Simulation summary

Q: What does HSE give for Sc₂SiTe (I4₁/amd, tetragonal)?
A: The formation energy is -1.0 eV/atom.

Task: estimate the r²SCAN result for the (332) Zr₂Ge surface (I4/mcm, tetragonal).
Answer: work function 4.0 eV

Task: estimate the HSE06, with r²SCAN's spin-orbit correction result for KGe₂N₃ (Cmc2₁, orthorhombic).
Answer: computed band gap in the photodiode 3.29 eV

Q: What does r²SCAN+rVV10 give for SrLuCuS₃ (Cmcm, orthorhombic)?
A: The computed band gap is 1.5 eV.

Q: What does r²SCAN+rVV10 give for Sr3Se2S (Cc)?
A: The magnetic moment is 0.0 μB/atom.

Task: estimate the Boltzmann equation in r²SCAN result for Cu₆CdFe₂Sn₃S₁₂ (I-4, tetragonal).
Answer: share of the lattice thermal conductivity that is tunnelling between modes at 300 K by the Boltzmann equation in r2SCAN 4.26 % and mean width of the phonons, as a share of their frequency, at 300 K by the Boltzmann equation in r2SCAN 2.71 %

Task: estimate the r²SCAN result for Y₄NiMn₃O₁₂ (P-1, triclinic).
Answer: bulk modulus 187 GPa

Q: What does HSE give for La₄Pt₃Te (Cmcm, orthorhombic)?
A: The computed band gap is 0.0 eV.

Task: estimate the r²SCAN result for Sc₂OsZn (P4/mmm, tetragonal).
Answer: formation energy -0.5 eV/atom

Q: What does r²SCAN give for Zr₄CN₃ (R-3m, rhombohedral)?
A: The bulk modulus is 253 GPa.

Q: What does r²SCAN, for the best-conducting or the mean polarisation give for Ti₆ON₅ (C2/m, monoclinic) (wavelength: 633, thickness: 10) (remark: above a zero of ε1 at 3.25 eV that is too damped to count)?
A: The energy of the lowest plasmon for the best-conducting or the mean polarisation is 12.44 eV.

Q: What does r²SCAN linear response, Monte Carlo give for FeZn (P4/mmm) (transition: Curie)?
A: The Curie temperature by linear response is 1067 K.

Task: estimate the r²SCAN result for the (111) Zr₂CuGe₄ surface (Cmcm, orthorhombic).
Answer: surface energy 1.5 J/m2

Task: estimate the r²SCAN result for NiAl₂ (I4/mmm, tetragonal).
Answer: formation energy -0.5 eV/atom

Q: What does r²SCAN give for Nb3Mo (Fm-3m)?
A: The spin polarisation of the current, negative for the minority spin is 0.00 %, the lowest plasma frequency of any direction is 8.55 eV, the highest plasma frequency of any direction is 8.55 eV, the resistivity times mean free path is 5.0 10⁻¹⁶ Ω m², the resistivity times mean free path, along the best axis is 5.0 10⁻¹⁶ Ω m² and the resistivity times mean free path, along the worst axis is 5.0 10⁻¹⁶ Ω m².

Task: estimate the an optimally tuned hybrid (PBE-based, with a spin-orbit correction) result for Tl₂Re₃S₆ (C2/c, monoclinic).
Answer: computed excess of the least direct gap over the band gap, by the optimally tuned hybrid 0.14 eV

Q: What does r²SCAN, of the electrons alone, at long wavelengths give for orthorhombic Y₂TiO₅?
A: The birefringence is 0.046 and the refractive index is 2.034.

In experiments on La2O2S (P-3m1), the density is 5730 kg/m³.
Task: estimate the r²SCAN+rVV10 result for hexagonal lanthanum oxysulfide.
Answer: density 5.77 g/cm³, energy above competing phases -117 meV/atom and cohesive energy 6.95 eV/atom

Task: estimate the r²SCAN result for KNdPdO3 (C2/m).
Answer: lattice thermal conductivity in its best direction at 300 K by the Boltzmann equation in r2SCAN 5.75 W/(m K)

Q: What does r²SCAN+rVV10 give for SnS2 (R-3m)?
A: The magnetic moment is 0.0 μB/atom.

Q: What does r²SCAN give for Zr₂PtSi₂ (Immm, orthorhombic)?
A: The mean ε2 of the transitions between bands from 800 to 2500 nm is 26.3, the mean absorption of a small sphere in water from 700 to 1350 nm is 5.9 μm² per μm³ and the mean absorption of a small sphere in water from 400 to 700 nm is 14.7 μm² per μm³.

Task: estimate the r²SCAN result for KRh₂P₂ (I4/mmm, tetragonal).
Answer: plasma energy in r2SCAN 3.51 eV, resistivity at 300 K of a square wire 8 nm wide in r2SCAN 27.1 μΩ cm, phonon-limited resistivity at 77 K by Ziman's formula in r2SCAN 2.38 μΩ cm, Drude lifetime of the electrons at 300 K in r2SCAN 20.0 fs, rise of the phonon-limited resistivity with temperature at 300 K 0.390 % per K and ratio of the highest to the lowest resistivity by direction in r2SCAN 20.76

Task: estimate the r²SCANh result for Ba₂Ge₃O₈ (C2/m, monoclinic).
Answer: volume 14 Å³/atom

Q: What does r²SCAN give for Sr₂InGe (P2₁/m, monoclinic)?
A: The phonon-limited resistivity at 300 K along the best direction in r2SCAN is 53.34 μΩ cm, the ratio of the highest to the lowest resistivity by direction in r2SCAN is 5.61, the phonon-limited resistivity at 77 K by Ziman's formula in r2SCAN is 18.53 μΩ cm, the rise of the phonon-limited resistivity with temperature at 300 K in r2SCAN is 0.346 % per K, the Drude lifetime of the electrons at 300 K in r2SCAN is 12.9 fs and the plasma energy in r2SCAN is 2.03 eV.